DFT results

crystal	case	functional	remark	result
β-ZrF4(100) decorated with a single ZrF4 unit	ligand transfer F* + Zn(C2H5)2 → C2H5* + ZnF(C2H5), which hands C2H5 to the added Zr atom (originally bonded to 6 F), lateral cell area of 1.54 nm²	r2SCAN+rVV10	-	zero-point vibrational energy correction to the barrier from the adsorbed state -0.02 eV; ZPVE correction to the saddle-point energy relative to isolated reactants 0.01 eV; ZPVE correction to the adsorption energy before reaction 0.03 eV
otherwise hydrogen-covered silicon (110) surface	reaction Cl* + H* → HCl(g) (recombinative desorption) at two top atoms that face each other across a trough (Si-Cl and Ge-H), 1.25 nm² slab cell	r2SCAN+rVV10	-	zero-point energy correction to the activation energy -0.09 eV; zero-point energy correction to the reaction energy to the separated products -0.07 eV
β-Si3N4(0001) with 6.0 NH2 and 6.0 NH per nm²	reaction N-SiH2Me* + NH3 → N-SiHMe(NH2)* + H2 (co-reactant's ligand exchange; following N-H* + SiH3Me → N-SiH2Me* + H2; the grafted Si is bonded to one NH of the surface), 1.50 nm² cell	r2SCAN+rVV10	-	ΔE_ZPE for the forward barrier from the adsorbed state -0.01 eV; change in zero-point energy from the separated reactants to the transition state 0.07 eV; ZPE contribution to the adsorption energy of the intact reactant 0.08 eV; vibrational zero-point energy of the separated products relative to the separated reactants -0.16 eV
α-cristobalite SiO2(101) with 4.9 single silanols per nm²	reaction O-SnCl3* + NH3 → O-SnCl2(NH2)* + HCl (co-reactant's ligand exchange; following O-H* + SnCl4 → O-SnCl3* + HCl; the grafted Sn is bonded to one O of the surface), 1.63 nm² cell	r2SCAN+rVV10	-	ΔE_ZPE for the forward barrier from the adsorbed state -0.16 eV; change in zero-point energy from the separated reactants to the transition state -0.04 eV; ZPE contribution to the adsorption energy of the intact reactant 0.12 eV; vibrational zero-point energy of the separated products relative to the separated reactants -0.07 eV
Si(100)(2×1) with two Cl atoms per dimer (one on each Si)	etch step (*Si)2(*SiCl)Si• + PF5(g) → (*Si)2(*SiCl)SiF + PF4(g) (the dangling bond taking F from PF5), periodic slab with a lateral area of 1.18 nm²	r2SCAN+rVV10	-	ZPE(TS) − ZPE(adsorbed reactant) -0.07 eV; ΔE_ZPE of the transition state vs. separated reactants -0.06 eV; change in zero-point energy upon adsorption, before reaction 0 eV; vibrational zero-point energy of the separated products relative to that of the separated reactants -0.06 eV
hydroxylated rutile SnO2(110), with 4.7 terminal OH and 4.7 bridging OH per nm²	reaction O-H* + Si2Cl6 → O-Si(SiCl3)Cl2* + HCl (first ligand exchange; SiCl3 = trichlorosilyl), 1.29 nm² cell	r2SCAN+rVV10	sensitive to the slab's thickness	zero-point correction to E_a from the adsorbed state 0.00 eV; ΔE_ZPE of the TS with respect to the separated reactants 0.02 eV; change in zero-point energy on adsorption, before reaction 0.02 eV; zero-point vibrational contribution to the energy of reaction, from isolated reactants to isolated products -0.12 eV